[r²SCAN+rVV10] boron monoselenide (BSe) (R3m): effective mass of electrons in the (001) plane = 0.31 m_0, electron effective mass along the c axis = 0.66 m_0
[DFT-r2SCAN] CsBi(SO₄)₂ (R3̄): effective mass of electrons in the (001) plane = 0.98 m_0, electron effective mass along the c axis = 2.0 m_0
[DFT-r2SCAN] K2TlAlO4 (I-4): effective mass of electrons in the (001) plane = 0.56 m_0, electron effective mass along the c axis = 0.52 m_0
[DFT-r2SCAN] Rb₂IrAgH₆ (P3̄m1): effective mass of electrons in the (001) plane = 1.1 m_0, electron effective mass along the c axis = 0.62 m_0
[r²SCAN+rVV10] Rb₂Hg₂SnTe₄ (C2/m): electron effective mass along b = 0.21 m_0, electron effective mass along [100] = 0.36 m_0, conduction-band effective mass normal to the (001) plane = 2.3 m_0
[r²SCAN+rVV10] MnSbSe2I (C2/m): electron effective mass along b = 0.18 m_0, effective electron mass at 5° to the [101] direction = 0.67 m_0, effective electron mass at 11° to the [101̄] direction = 2.9 m_0
[DFT-r2SCAN] Li2RuO3 (C2/c): electron effective mass along b = 0.74 m_0, electron effective mass along [100] = 4.1 m_0
[DFT-r2SCAN] NaLiTa₂Se₄ (P3̄m1): effective mass of electrons in the (001) plane = 0.70 m_0, electron effective mass along the c axis = 0.39 m_0
[DFT-r2SCAN] Nd₂ThS₅ (Pnma): electron effective mass along b = 0.56 m_0, electron effective mass along [100] = 0.64 m_0, electron effective mass along the c axis = 1.1 m_0
[r²SCAN+U+rVV10] Rb₂Fe₂Cl₇ (C2/m): electron effective mass along [100] = 8.3 m_0
[r²SCAN+rVV10] CaInPuBr6 (P-31c): effective mass of electrons in the (001) plane = 44 m_0
[DFT-r2SCAN] KAc(CN2)2 (I422): effective mass of electrons in the (001) plane = 0.74 m_0, electron effective mass along the c axis = 0.57 m_0
[DFT-r2SCAN] Li₃DyBi₂S₆ (C2/m): electron effective mass at 2° from the a axis = 0.34 m_0, electron effective mass along b = 0.38 m_0, me* (2° from c*) = 4.6 m_0
[DFT-r2SCAN] Cs₂PdPu₃O₁₂ (C2/m): electron effective mass at 6° from the a axis = 1.4 m_0, electron effective mass along b = 3.8 m_0, me* (6° from c*) = 9.4 m_0
[r²SCAN+U] Ba4LaCrTi4O15 (Cmmm): electron effective mass along the c axis = 0.65 m_0, electron effective mass along [100] = 5.9 m_0, electron effective mass along b = 19 m_0
[DFT-r2SCAN] Na2NpPuN4 (P2/m): me* (2° from [001]) = 0.42 m_0, electron effective mass along b = 0.87 m_0, electron eff. mass (2° off the (100) normal) = 12 m_0
[r²SCAN+rVV10] sulphur trioxide (SO₃) (Ama2): electron effective mass along [100] = 0.32 m_0, electron effective mass along the c axis = 2.5 m_0, electron effective mass along b = 4.8 m_0
[r²SCAN+U] NaCe₂Br₆ (P3̄1m): effective mass of electrons in the (001) plane = 9.2 m_0
[r²SCAN+rVV10] C₁₆H₁₆CuN₂O₁₀ (P1̄): effective electron mass at 25° to the [11̄1] direction = 11 m_0, effective electron mass at 13° to the [11̄1̄] direction = 13 m_0, effective electron mass at 26° to the [110] direction = 27 m_0
[DFT-r2SCAN] LiSr₃TcO₆ (R3̄c): effective mass of electrons in the (001) plane = 32 m_0, electron effective mass along the c axis = 9.0 m_0
[DFT-r2SCAN] KEu2Si4O10F (P21/c): electron effective mass at 17° from the a axis = 0.71 m_0, me* (17° from c*) = 0.72 m_0, electron effective mass along b = 0.75 m_0
[r²SCAN+rVV10] C₆H₆AgNO₄ (P2₁/c): electron effective mass along b = 1.0 m_0, me* (10° from [001]) = 1.5 m_0, electron eff. mass (10° off the (100) normal) = 3.2 m_0
[DFT-r2SCAN] Na5GaGe2 (P21/m): effective electron mass at 26° to the [101] direction = 0.13 m_0, electron effective mass along b = 0.16 m_0, effective electron mass at 4° to the [101̄] direction = 0.22 m_0
[DFT-r2SCAN] SrAgZnF₆ (C2/c): electron effective mass along b = 45 m_0
[DFT-r2SCAN] barium tungstate (BaWO₄) (Cmcm): electron effective mass along [100] = 0.47 m_0, electron effective mass along the c axis = 1.0 m_0, electron effective mass along b = 1.0 m_0
[r²SCAN+rVV10] CuUCl₆ (C2/m): conduction-band effective mass along the [101̄] axis = 0.66 m_0, conduction-band effective mass along the [101] axis = 5.1 m_0
[DFT-r2SCAN] Sr2SnO4 (P42/ncm): effective mass of electrons in the (001) plane = 0.37 m_0, electron effective mass along the c axis = 0.51 m_0
[DFT-r2SCAN] SrCmAtO₆ (P3̄1c): effective mass of electrons in the (001) plane = 0.80 m_0, electron effective mass along the c axis = 1.1 m_0
[r²SCAN+rVV10] Tl₂DyGaI₆ (R3): effective mass of electrons in the (001) plane = 1.6 m_0, electron effective mass along the c axis = 0.82 m_0
[r²SCAN+U] Bi₃MnO₆ (Cmc2₁): electron effective mass along the c axis = 2.2 m_0, electron effective mass along [100] = 2.8 m_0, electron effective mass along b = 4.0 m_0
[r²SCAN+rVV10] CsNBr (P3̄m1): effective mass of electrons in the (001) plane = 6.1 m_0, electron effective mass along the c axis = 20 m_0
[r²SCAN+rVV10] KAuBr₂Cl₂ (C2/c): effective electron mass at 8° to the [101̄] direction = 2.8 m_0, effective electron mass at 21° to the [101] direction = 8.6 m_0, electron effective mass along b = 9.2 m_0